At the r2SCAN+rVV10 shifted to the HSE06 gap level, CaAg₂K₂Cl₆ in C2/m shows a RI at 589 nm (5° from the c axis) of 1.70, a refractive index n_b at 589 nm of 1.71 and a refractive index at 589 nm nearly normal to the bc plane of 1.76.

At the r2SCAN shifted to the HSE06 gap level, Ca₂P₆O₁₇ in P2₁ shows a refractive index n_b at 589 nm of 1.51, a RI at 589 nm (10° from the c axis) of 1.51 and a n (λ = 589 nm, E at 11° to a) of 1.54. Experiment gives Ca2P6O17 (phase not stated) a refractive index of 1.511 (at 589 nm, middle principal value).

At the r2SCAN shifted to the HSE06 gap level, CsCeSe₂O₈ in P3̄ shows a refractive index at 589 nm (E ⊥ c) of 1.57 and a real part of the refractive index for E ∥ c at 589 nm of 1.59.

According to r2SCAN+rVV10 shifted to the HSE06 gap, Li2CeNdSe4 in P2/m has a refractive index at 589 nm normal to the bc plane of 2.38, a refractive index n_b at 589 nm of 2.49 and a real part of the refractive index for E ∥ c at 589 nm of 2.49.

According to r2SCAN+U shifted to the HSE06 gap, Fe₂(SeO₃)₃·H₂O in P2₁/c has a RI at 589 nm (44° from the c axis) of 1.89, a refractive index n_b at 589 nm of 1.98 and a n (λ = 589 nm, E at 17° to a) of 2.05.

According to r2SCAN shifted to the HSE06 gap, Li3NiCr3S8 in R-3m has a refractive index at 589 nm (E ⊥ c) of 3.36 and a real part of the refractive index for E ∥ c at 589 nm of 2.62.

According to r2SCAN shifted to the HSE06 gap with spin–orbit coupling, BiLaCaTe in R3m has a refractive index at 589 nm (E ⊥ c) of 3.29 and a real part of the refractive index for E ∥ c at 589 nm of 3.39.

According to r2SCAN shifted to the HSE06 gap, Ca3Al2N4 in P212121 has a refractive index for 589 nm light polarised parallel to the a-axis of 2.31, a refractive index n_b at 589 nm of 2.29 and a real part of the refractive index for E ∥ c at 589 nm of 2.28.

At the r2SCAN+U shifted to the HSE06 gap level, CrMgF₅ in C2/c shows a RI at 589 nm (6° from the c axis) of 1.47, a refractive index at 589 nm nearly normal to the bc plane of 1.49 and a refractive index n_b at 589 nm of 1.50.

At the r2SCAN+rVV10 shifted to the HSE06 gap level, MoNd₂Te₃O₁₂ in Pnma shows a refractive index for 589 nm light polarised parallel to the a-axis of 2.06, a refractive index n_b at 589 nm of 2.21 and a real part of the refractive index for E ∥ c at 589 nm of 2.14.

At the r2SCAN shifted to the HSE06 gap level, VIrPdO₆ in P3̄1c shows a refractive index at 589 nm (E ⊥ c) of 2.45 and a real part of the refractive index for E ∥ c at 589 nm of 2.42.

At the r2SCAN+rVV10 shifted to the HSE06 gap level, BiI2F in Immm shows a refractive index for 589 nm light polarised parallel to the a-axis of 3.04, a refractive index n_b at 589 nm of 1.95 and a real part of the refractive index for E ∥ c at 589 nm of 2.90.